HSE06 run on LaAlO3 (space group R-3c), H migration by the interstitial mechanism, rhombohedral, charge +1 finished: migration barrier in all three dimensions = 0.23 eV
RPA+ on r2SCAN's orbitals run on Al2O3, C migration by the interstitial mechanism, θ-phase, charge -2 (remark: this method missed its lab check) finished: migration energy along the [0 1 0] direction = 1.25 eV
RPA+ on HSE06's orbitals run on Sc2O3, Mg migration by the vacancy mechanism, bixbyite, on Sc's site, paired with a vacancy of Sc, charge -4 (remark: The guest and the vacancy have formal charges of one sign, so they may repel, and be kept together only by the definition; this method missed its lab check) finished: migration energy for three-dimensional diffusion = 2.54 eV
RPA+ on r2SCAN's orbitals run on monoclinic HfO₂, interstitial Ni diffusion, doubly positive (remark: At the highest saddle the closed shell isn't the lowest electronic state; If the spin changes on the way, to 2 unpaired electrons, the barrier in r2SCAN could be as low as 3.27 eV; If the spin changes on the way, to 2 unpaired electrons, the barrier in HSE06 could be as low as 3.10 eV; this method missed its lab check) finished: barrier height for (1 0 0) in-plane migration = 3.85 eV
CCSD(T) embedded in RPA+ run on fluorite-type SrF₂, Vac_Sr migration, doubly negative (remark: not checked against measurements) finished: activation energy for one nearest-neighbor hop (4.09 Å) = 2.30 eV
r2SCAN run on In2O3, Ca migration by the interstitial mechanism, bixbyite, charge +2 (remark: this method missed its lab check) finished: migration energy for three-dimensional diffusion = 1.43 eV
HSE06 run on β-Ga₂O₃, interstitial Li diffusion, singly positive finished: migration energy along [0 1 0] = 0.35 eV
r2SCAN run on WC-type TaN, diffusion of the Ti_Ta-Vac_Ta complex finished: migration energy for two-dimensional diffusion in the (0 0 1) plane = 3.67 eV, energy at the top of the highest solute-atom jump = 2.81 eV, three-dimensional diffusion barrier (upper limit) = 4.22 eV